Computed values

formula, case, theory, remark, Arrhenius activation energy of the forward reaction (250 °C) [eV], log10 of the rate constant of the forward reaction in s⁻¹ (250 °C), log10 of the reverse rate constant in s⁻¹ (250 °C), Arrhenius activation energy of desorption of the gaseous product (250 °C) [eV], log10 of the rate constant of desorption of the gaseous product in s⁻¹ (250 °C)
amorphous HfO2 surface with an OH density of 6.7 nm⁻², "reaction C8H17S* + H* → OctSH at a full inhibitor layer of 1-octanethiol (bound by OctSH + OH* → C8H17S* + H2O; 4.2 per nm²), slab cell with a surface area of 1.19 nm²", transition-state theory on HSE06-D3(BJ)//r2SCAN+rVV10, r2SCAN+rVV10 missed its lab check on layers' densities and losses; one patch of a glass that a learned potential made, 0.54, 8.2, 5.3, 1.33, 7.2